Computed values

In experiments on the (001) surface of Ag (Fm-3m), the work function is 4.64 eV (fcc, single crystal, (001) face). DFT (LDA) gives Ag(001) surface (Fm-3m) (film 8.0 angstroms in thickness) a work function of 4.65 eV.

DFT (LDA) gives SnTiSe(11-20) surface (P3m1) (film 6.7 angstroms in thickness) a density of states within about 0.2 eV of the Fermi level of 0.831 states/eV per atom.

RPBE predicts that HgCd5S3Te3 (P3m1) (remark: doubtful: it includes the strain energy of another functional's geometry) has a formation energy of -0.41 eV per atom.

DFT (r2SCAN) predicts that ZnHg2Te3(010) surface (Imm2) (film 13.3 angstroms in thickness) has an electron affinity of 4.25 eV.